film of rock-salt TbN (100) on orthorhombic AlInN₂ (100) [wurtzite (11-20)] by r²SCAN+rVV10 with HSE06 band edges (remark: 4f levels left out) => barrier height for holes going from TbN to AlInN₂ 0.974 eV, barrier height for electrons going from AlInN₂ to TbN -0.812 eV
film of tetragonal InGaSb₂ (001) [zincblende (100)] on monoclinic TaON (11-1) by r²SCAN+rVV10 with HSE06 band edges => barrier height for holes going from InGaSb₂ to TaON 3.15 eV, barrier height for electrons going from TaON to InGaSb₂ 0.184 eV
P63mc CdS(0001)A on F-43m InP(111)B by r²SCAN+rVV10 with HSE06 band edges => barrier height for holes going from CdS to InP -0.555 eV, barrier height for electrons going from InP to CdS 0.254 eV; vs observed: the interface of CdS with InP: conduction band offset = 0.56 eV (in size, p-InP on N-CdS, C-V intercept); the interface of InP with CdS: valence band offset = 0.77 eV (InP's edge is the higher, (110) face, crystalline CdS on InP(110), photoemission)
film of orthorhombic MoO₃ (100) on cubic KMgF₃ (110) by r²SCAN+rVV10 with HSE06 band edges => barrier height for holes going from MoO₃ to KMgF₃ 1.07 eV, barrier height for electrons going from KMgF₃ to MoO₃ -5.52 eV
film of cubic BaZrO₃ (100) on cubic PbS (100), fit 3 by r²SCAN+rVV10 with HSE06 band edges => barrier height for holes going from BaZrO₃ to PbS -2.50 eV, barrier height for electrons going from PbS to BaZrO₃ 1.73 eV
film of cubic PbSe (110) on cubic Y₂O₃ (110) by r²SCAN+rVV10 with HSE06 band edges => barrier height for holes going from PbSe to Y₂O₃ 2.52 eV, barrier height for electrons going from Y₂O₃ to PbSe -2.85 eV
Pbam Bi2Al4O9(100) on I-42d CuInS2(110), fit 2 by r²SCAN+rVV10 with HSE06 band edges => barrier height for holes going from Bi₂Al₄O₉ to CuInS₂ -1.54 eV, barrier height for electrons going from CuInS₂ to Bi₂Al₄O₉ 1.13 eV
film of rhombohedral MgTiO₃ (0001) on zinc-blende ZnTe (111)A, fit 3 by r²SCAN+rVV10 with HSE06 band edges => barrier height for holes going from MgTiO₃ to ZnTe -3.69 eV, barrier height for electrons going from ZnTe to MgTiO₃ -0.455 eV
film of cubic GaN (110) on cubic NaF (100), fit 2 by r²SCAN+rVV10 with HSE06 band edges => barrier height for holes going from GaN to NaF 3.45 eV, barrier height for electrons going from NaF to GaN -2.39 eV
film of zinc-blende ZnTe (110) on rhombohedral LaAlO₃ (11-20) by r²SCAN+rVV10 with HSE06 band edges => barrier height for holes going from ZnTe to LaAlO₃ 3.06 eV, barrier height for electrons going from LaAlO₃ to ZnTe -0.147 eV
F-43m CdTe(110) on P42/mnm TiO2(110) by r²SCAN+rVV10 with HSE06 band edges => barrier height for holes going from CdTe to TiO₂ 2.48 eV, barrier height for electrons going from TiO₂ to CdTe 0.396 eV; vs observed: the interface of TiO2 with CdTe: conduction band offset = 0.7 eV (CdTe's edge is the higher, from measured band energies plus literature band gaps, XPS and UPS)
R-3m CuCrO2(1-102) on Pm-3m SrZrO3(100) by r²SCAN+rVV10 with HSE06 band edges => barrier height for holes going from CuCrO₂ to SrZrO₃ 1.76 eV, barrier height for electrons going from SrZrO₃ to CuCrO₂ 0.169 eV
film of cubic InAs (111)A on trigonal CaMg₂As₂ (0001) by r²SCAN+rVV10 with HSE06 band edges => barrier height for holes going from InAs to CaMg₂As₂ 0.195 eV, barrier height for electrons going from CaMg₂As₂ to InAs -1.36 eV
P213 RuSi(100) on Fm-3m NaF(100) by r²SCAN+rVV10 with HSE06 band edges => barrier height for holes going from RuSi to NaF 5.24 eV, barrier height for electrons going from NaF to RuSi -2.90 eV
Pm-3m TlBr(110) on F-43m TiPtSn(110) by r²SCAN+rVV10 with HSE06 band edges => barrier height for holes going from TlBr to TiPtSn -1.31 eV, barrier height for electrons going from TiPtSn to TlBr -0.669 eV
film of hexagonal InN (0001)A on trigonal PtS₂ (0001) by r²SCAN+rVV10 with HSE06 band edges => barrier height for holes going from InN to PtS₂ -1.02 eV, barrier height for electrons going from PtS₂ to InN -1.54 eV